O vacancy in the near-interface region of amorphous Al₂O₃ on (001)-oriented bixbyite In₂O₃, 7.3 Å into the bixbyite In2O3 from interface 1, at a site bonded to 4 In
functional: DFT (r2SCAN)
remark: one site in one model; one charge is only metastable; not converged with the cell's size; the same calculation in HSE06 missed its lab check
transition level above valence band of bixbyite In2O3 (+2/+1): 1.89 eV